Calculated properties

At the ωB97M-V/SMD//B3LYP-D4 with 12 explicit outer waters level, the aqueous redox couple [Cu(C5HF6O2)(H2O)4]⁺/[Cu(C5HF6O2)(H2O)2], written as [Cu(C5HF6O2)(H2O)4]⁺ + e⁻ ⇌ [Cu(C5HF6O2)(H2O)2] + 2 H2O (ligand, in any protonation state: hexafluoroacetylacetonate) (remark: the method's mean absolute error on like measurements is 0.19 V) shows a standard reduction potential E° versus the standard hydrogen electrode of 0.07 V.
According to DLPNO-CCSD(T)/CBS//B3LYP-D4 plus ωB97M-V/SMD solvation with no outer waters, the aqueous reduction reaction [TeO2(OH)4]²⁻ + 2 H⁺ + 2 e⁻ ⟶ [TeO3]²⁻ + 3 H2O (remark: the same calculation in ωB97M-V/SMD missed its lab check; the method's mean absolute error on like measurements is 0.29 V) has a standard reduction potential E° versus the standard hydrogen electrode of 1.06 V.
According to LC-ωPBE-D3(BJ)/SMD//B3LYP-D4 with no outer waters and a literature proton hydration energy, the aqueous reduction reaction [WO2F3(OH)]²⁻ + e⁻ ⟶ [WO2F3(OH)]³⁻ (remark: the same calculation in ωB97M-V/SMD missed its lab check; the method's mean absolute error on like measurements is 0.44 V) has a standard reduction potential E° versus the standard hydrogen electrode of -2.09 V.
According to PBE0-D3(BJ)/SMD//B3LYP-D4 with 12 explicit outer waters, the [VCl5(H2O)]/[VCl5(H2O)]⁻ half-cell couple (aq) (remark: the method's mean absolute error on like measurements is 0.19 V; a species often fell apart among outer waters) has a standard reduction potential E° versus the standard hydrogen electrode of 2.38 V.
According to ωB97M-V/C-PCM//B3LYP-D4 with no outer waters and a literature proton hydration energy, the aqueous half-reaction [VOF(H2O)4]⁺ + e⁻ ⇌ [VF(OH)2(H2O)3] (remark: the same calculation in ωB97M-V/SMD missed its lab check) has a standard reduction potential E° versus the standard hydrogen electrode of 0.45 V.
According to ωB97M-V/SMD//B3LYP-D4 with 12 explicit outer waters, the one-electron reduction of [Cu(H3SiO4)2(H2O)3] in water, yielding [Cu(H3SiO4)2]⁻ plus 3 free H2O (ligand, in any protonation state: silicate) (remark: the method's mean absolute error on like measurements is 0.19 V) has a standard reduction potential E° versus the standard hydrogen electrode of 0.05 V.
At the LC-ωPBE-D3(BJ)/SMD//B3LYP-D4 with no outer waters and a literature proton hydration energy level, the aqueous half-reaction [Ce(C2O4)(H2O)6]²⁺ + H2O + e⁻ ⇌ [Ce(C2O4)(H2O)7]⁺ (ligand, in any protonation state: oxalate) (remark: the same calculation in ωB97M-V/SMD missed its lab check; the method's mean absolute error on like measurements is 0.44 V) shows a standard reduction potential E° versus the standard hydrogen electrode of 2.39 V.
At the ωB97M-V/C-PCM//B3LYP-D4 with no outer waters level, the reduction [GeF(OH)4]⁻ + 2 H⁺ + 2 e⁻ → [GeF(OH)2]⁻ + 2 H2O in aqueous solution (remark: the same calculation in ωB97M-V/SMD missed its lab check) shows a standard reduction potential E° versus the standard hydrogen electrode of -0.14 V.